First-principles data

GaAlN2 [Pm]
functional: r2SCAN meta-GGA
relative total energy (Pmn21 phase taken as zero): -0.17 meV per atom

trigonal ordered Mg₀.₅Zn₀.₅O [No. 156]
functional: PW91
remark: doubtful: it includes the strain energy of another functional's geometry
relative total energy (Pmn21 phase taken as zero): -21.75 meV per atom